SrNi in P63/mmc
functional: PBEsol
arithmetic mean of the Voigt and Reuss shear moduli: 21.94 GPa
Young's modulus E in the Hill approximation: 56.81 GPa
single-crystal elastic constant C11: 71.10 GPa
single-crystal elastic constant C12: 29.83 GPa
single-crystal elastic constant C13: 26.33 GPa
single-crystal elastic constant C33: 114.6 GPa

MgYAuGa in F-43m, no. 216
functional: MACE-MPA-0 (machine-learned potential)
arithmetic mean of the Voigt and Reuss shear moduli: 27.43 GPa
Young's modulus E in the Hill approximation: 73.10 GPa
single-crystal elastic constant C11: 99.27 GPa
single-crystal elastic constant C12: 59.30 GPa
single-crystal elastic constant C44: 33.91 GPa
Poisson's ratio ν_H in the Hill approximation: 0.332

Mg4P2O in I4/mmm, no. 139
functional: LDA
arithmetic mean of the Voigt and Reuss shear moduli: 59.89 GPa
Young's modulus E in the Hill approximation: 147.8 GPa
single-crystal elastic constant C11: 186.7 GPa
single-crystal elastic constant C12: 29.27 GPa
single-crystal elastic constant C13: 57.43 GPa

MgHg3SeTe3 in Cm, no. 8
functional: MACE-MPA-0+D3(BJ) (machine-learned potential)
arithmetic mean of the Voigt and Reuss shear moduli: 12.12 GPa
Young's modulus E in the Hill approximation: 33.03 GPa
maximum phonon frequency at Γ (simulation cell): 254.3 cm^-1
Poisson's ratio ν_H in the Hill approximation: 0.363
aggregate compressional wave velocity V_P: 2.881 km/s
transverse acoustic velocity v_T in polycrystalline form: 1.337 km/s